First-principles data

Calculations on NaSbBr₄ (C2/c, No. 15) with r2SCAN+rVV10 yield an energy of formation of -1.02 eV/atom.